## Si(100)-(2×1):H with one H bonded to each Si of every dimer, band of the Si-H stretch of SiH bonded to three Si (8 modes per cell), slab model with a cell area of 1.2 nm²
r2SCAN+rVV10 results
remark: not checked against measurements; this method's intensities are noisy on Si and Ge, and weak ones by twofold or more
infrared intensity (per cell, field normal to the surface): 150 km/mol

## reduced-density amorphous InGaZnO4 (ρ = 5.24 g cm⁻³), O atom (neighbours Zn at 1.84 Å (which has 4 O), In at 2.09 Å (5 O), In at 2.14 Å (5 O); 2.79 Å from the defect) at an O vacancy (charge +2; the missing O was bonded to 1 Ga and 3 Zn; nearest metals Zn at 1.8 Å, Ga at 2.0 Å, Zn at 2.8 Å, Zn at 2.8 Å and In at 3.5 Å), smeared by 1 eV, energy axis anchored to the peak position measured for ZnO
LAK with a full core hole on r2SCAN geometries results
remark: not checked against measurements; a learned potential made the glass; includes a lasting rearrangement of the glass
peak cross-section of the O K-edge absorption (1st of 3 peaks): 1.04 Mb
peak cross-section of the O K-edge absorption (2nd of 3 peaks): 0.59 Mb
peak cross-section of the O K-edge absorption (3rd of 3 peaks): 0.55 Mb

## bimolecular gas-phase exchange InF3 + Si2H6 → InHF2 + SiH3SiH2F
transition-state theory with Eckart tunneling on ωB97M-V//ωB97X-D3(BJ) results
remark: not checked against measurements; overstated, as the saddle lies below the reactants
log10 of the rate constant in cm³ molecule⁻¹ s⁻¹ (100 °C, high-pressure limit): -12.5
log10 of the rate constant in cm³ molecule⁻¹ s⁻¹ (200 °C, high-pressure limit): -12.8
log10 of the rate constant in cm³ molecule⁻¹ s⁻¹ (300 °C, high-pressure limit): -12.9
log10 of the rate constant in cm³ molecule⁻¹ s⁻¹ (400 °C, high-pressure limit): -13.1

## OH adsorbed on the Rh(111) surface with 1.9 preadsorbed acetylacetonate ligands per nm², 1.57 nm² cell, acac: acetylacetonate
rev-vdW-DF2 results
remark: this method missed its lab check on clean surfaces
formation energy (against H2O(g) and H2(g)): -0.17 eV

## SiClCH3* → SiCH3* + Cl* on Si-terminated TiSi(210) (b < c < a)
RPBE//rev-vdW-DF2 results
remark: the top lies below the separated reactants or products
activation barrier from the adsorbed reactant: 0.24 eV

## Lu-Ag compound LuAg2 (I4/mmm, tetragonal), at the r2SCAN equilibrium geometry
DFT-r2SCAN results
mean Fermi velocity: 8.26 ×10⁵ m/s

## NiAl (Pm-3m), jump of one host Ni atom into a neighboring Ni vacancy, 2.86 Å jump with fractional vector 1, 0, 0
r2SCAN + a wind-force scattering model results
remark: this method missed its lab check; its sign is often wrong in transition metals
electron-wind coefficient K, the wind's effective charge times the resistivity (negative if pushed along the electron flow) (current along the jump): -150 μΩ cm

## decomposition of adsorbed Mo(PF2)(PF3) to adsorbed Mo(PF2) and adsorbed PF3 on the Mo(110) surface
optB88-vdW//rev-vdW-DF2 results
remark: this method puts whole depositions too far uphill
reaction energy (each species adsorbed separately): 0.39 eV

## β-Si3N4(0001) with 6.0 F and 6.0 NH per nm², etch step (*N)2(*NH)SiF + CHF3(g) → (*N)2SiF2···*NH(CHF2) (CHF3 adding across the Si-N back bond (to *NH)), 1.50 nm² cell
HSE06-D3(BJ)//r2SCAN+rVV10 with a ωB97M-V cluster correction results
remark: r2SCAN+rVV10 missed its lab check on barriers
activation barrier (from the adsorbed state): 4.00 eV
transition-state energy (relative to the separated reactants): 3.76 eV
reverse barrier: 0.80 eV
overall barrier (largest rise from any state to a later one): 4.00 eV

## pair of neutral Ga and Cd atoms in vacuum, energies in the center-of-mass system, classical scattering by the repulsive branch of the lowest state identified
scalar-relativistic PBE0 results
remark: not checked against measurements
momentum-transfer cross section (at 100 eV): 4.46 Å²
momentum-transfer cross section (at 300 eV): 2.86 Å²
momentum-transfer cross section (at 1000 eV): 1.55 Å²
momentum-transfer cross section (at 3000 eV): 0.821 Å²

## gaseous AlMe2(SiCl3)⁺, doublet, rearranged, cation of: dimethyl(trichlorosilyl)aluminium
ωB97X-D3(BJ) results
Hirshfeld charge on the Al atom: 0.69 e
Hirshfeld spin population on the Al atom: 0.01

## NiSi thermal ALD recipe (substrate: Ni/Si-terminated NiSi(111), pulse order: Ni(acac)2, SiH4, H2), doses: 10 Pa for 2 s then 100 Pa for 10 s then 100 Pa for 10 s, with 5 s purges, acac: acetylacetonate
a mean-field microkinetic model on optB88-vdW//rev-vdW-DF2 (worse than guessing on published processes) results
remark: this model missed its lab check; growth from the precursor alone may be false; the model has no sink for the precursor's carbon, so any that stays limits growth; saturation is unsure, as dense layers rebuild the surface; no growth of NiSi, with solid SiO2 favoured; that may be false, as this functional puts deposition too far uphill
net Ni growth per cycle (100 °C): 0.00 atoms/nm²
net Si growth per cycle (100 °C): 0.00 atoms/nm²
net Ni growth per cycle (200 °C): 0.00 atoms/nm²
net Si growth per cycle (200 °C): 0.00 atoms/nm²

## the gas-phase dissociative electron attachment e⁻ + BBr2(SH) → BBr(SH) + Br⁻
ωB97M-V//ωB97X-D3(BJ) results
remark: not checked against measurements
thermochemical threshold energy at 0 K: 1.00 eV

## perovskite-structured BaZrO3, (001) layer biaxially strained by -2%, I4/mcm space group
r2SCAN+rVV10 results
remark: not checked against measurements
strain energy relative to the stress-free cell: 57.3 meV per formula unit
mean in-plane stress (positive if tensile): -6.4 GPa

## pair of neutral He and Ca atoms in vacuum, most stable electronic state found within the spin-unrestricted approach
scalar-relativistic ωB97M-V results
remark: unlike r2SCAN's
net number of unpaired spins (0.5 Å apart): 0.00

## monolayer PtSe2 on a polar monolayer of α-In2Se3-type Ga2S3, 1×1 on 1×1 cells, the polar layer strained to fit, the polar layer's dipole away from PtSe2, which lies on its sixfold side
r2SCAN+rVV10 results
remark: not checked against measurements
calculated band gap: 0.69 eV